Formula & Space group & Functional & Atomic volume [A^3/atom] \\
\hline
TaCo4P3 & Imm2 & r²SCAN & 12.0 \\
SmMgAu$_2$ & Fm$\bar{3}$m & GGA-PBE & 21.8 \\
BaTiWO$_6$ & P312 & r²SCAN & 14.8 \\
MgNiO$_2$(OH)$_2$ & P2$_1$/c & r2SCAN+rVV10 & 7.4 \\